Crystal  Space group  Case  Method  Result
Hf3Co8Ga  R3m  -  r²SCAN  average volume per atom 13 Å^3/atom
K2AsS3  C2/m  -  r2SCAN+rVV10  computed smallest valence-to-conduction band separation at the same k-point 2.41 eV
Mo3Al2Si4  C2  -  r²SCAN  mass per unit volume 6.04 g/cm3; energy above the convex hull of competing phases 2 meV/atom; cohesion energy 5.19 eV atom⁻¹; density of states at the Fermi level 0.49 per eV per atom
CaP2  I4122  -  HSE06  computed energy band gap 1.0 eV
SrCu2Si2  I4/mmm  -  PBEsol  bulk modulus 95 GPa
In2SnSe  I-42d  -  HSE06 with spin-orbit coupling where it matters, at 300 K  density of states effective mass of holes calculated with the HSE06 hybrid functional 0.86 m_e
Nb3Te4S2  C2/m  -  r2SCAN+rVV10  mass per unit volume 6.35 g/cm3; energy above the convex hull of competing phases 58 meV/atom; cohesion energy 4.81 eV atom⁻¹; density of states at the Fermi level 0.30 per eV per atom
tetragonal TlInTe2  I4/mcm  -  perturbation theory (r2SCAN)  high-frequency dielectric constant ε∞ used in the AMSET calculation 11.2
Sn4Sb3  R-3m  -  rev-vdW-DF2  net spin moment 0.0 μB per atom
Fe7Pt  Im-3m  -  r²SCAN  E_f -0.1 eV atom⁻¹
TiNb3S6  P6322  wavelength: 920, thickness: 10  r²SCAN  integrated solar absorptance A_sol of an optically flat surface 60 %; visible light transmittance of a film 10 nm thick 31 %; hyperbolic bandwidth 0.00 eV; 920 nm reflectivity contrast between light polarizations 7 points; average 400–700 nm optical absorption per particle volume for a small spherical nanoparticle in water 10.7 μm² per μm³; average 700–1350 nm optical absorption per particle volume for a small spherical nanoparticle in water 2.28 μm² per μm³
Ho4As3S  I4/mmm  -  r²SCAN  mass per unit volume 8.21 g/cm3; energy above the convex hull of competing phases 0 meV/atom; density of states at the Fermi level 0.20 per eV per atom
YCo2Ge2  I4/mmm  -  r²SCAN  bulk modulus 123 GPa
AlGeTe  R-3m  -  HSE06 with spin-orbit coupling where it matters, over all directions  conduction-band effective mass 0.11 m_e
CuC4N2H4Cl2  C2/m  -  HSE06  computed energy band gap 2.9 eV
LaRhTeO6  P-31c  -  r2SCAN+rVV10  r2SCAN-BTE phonon thermal conductivity at 300 K, maximised over all directions 8.32 W m⁻¹ K⁻¹
LaNi2In2  C2/m  -  r²SCAN  300 K resistivity of 8-nm-wide square nanowires from r2SCAN, corrected for spin-orbit interaction where applicable 34.3 uOhm cm; electron transport relaxation time τtr at 300 K (Drude model, r2SCAN, incl. any SOC correction) 11.7 fs; phonon-limited resistivity at 77 K from the Ziman formula (r2SCAN, including any spin-orbit correction) 4.98 uOhm cm; Drude plasma energy at the r2SCAN level, with any correction for the spin-orbit interaction 4.03 eV; phonon-limited TCR at 300 K (r2SCAN, including any SOC correction) 0.349 % per K; resistivity anisotropy ρ_max/ρ_min (r2SCAN, with any spin-orbit correction) 1.42
FeSi-type PtAl  -  -  r²SCAN  root mean square Fermi velocity 5.84 10⁵ m/s; plasma frequency ωp along a 2.91 eV; intraband plasma frequency for b-axis polarisation 2.91 eV; ħω_p,c 2.91 eV
Nd2Cu2Hg  Cmmm  -  r²SCAN  mass per unit volume 9.04 g/cm3; energy above the convex hull of competing phases 6 meV/atom; density of states at the Fermi level 0.81 per eV per atom
HfZr2N  C2221  (221) surface  r²SCAN  specific surface energy 2.2 J m-2
Yb3Pd4Ge4  Immm  -  r²SCAN  average volume per atom 19 Å^3/atom
MnCr2O4  Fd-3m  -  r2SCAN+U+rVV10  shear modulus of elasticity 70 GPa; elastic modulus (E) 186 GPa
kyawthuite (bismuth antimonate)  C2/c  -  r²SCAN  shear modulus of elasticity 64 GPa; elastic modulus (E) 159 GPa
La4O  Pm-3m  -  r2SCAN+rVV10  max. atomic moment 0.08 Bohr magnetons; magnetization 0.03 T; spin polarization ratio at the Fermi energy (absolute value) 7 %